AgCrTe₂ (silver chromium telluride) (R3m), (0001) biaxial strain, ε = +2%
functional: r2SCAN+rVV10
largest single-site spin moment (m_max): 3.232 μB
strain energy: 4.771 meV atom⁻¹
half-trace of the in-plane stress tensor (compression negative): 1.396 GPa

HfW₂ZrSi₄ (hafnium tungsten zirconium silicide) (Pm)
functional: r2SCAN meta-GGA
volume per atom: 16 Å³/atom